First-principles data

formula  symmetry  method  remark  result
CuZnF4  Cmmm  r²SCAN+U  -  max. atomic-sphere spin moment ms 0.82 Bohr magnetons
Sc4MgRu2Ga  R-3m  DFT (r2SCAN)  -  spectral position of the reflectivity minimum 710 nm; reflectivity at the dip 42 %
C4H2CoN2O5S  P21  r²SCAN+rVV10  -  bulk modulus 36 GPa
SrScS2  R-3m  DFT (r2SCAN)  metallic, and in good metals electrons carry most of the heat  bulk-to-shear modulus ratio 1.50; longitudinal sound velocity vL 6.18 km s⁻¹; transverse sound velocity 3.67 km s⁻¹; Debye velocity 4.07 km s⁻¹; TD 434 K; lower limit of lattice thermal conductivity 0.96 W/(m·K)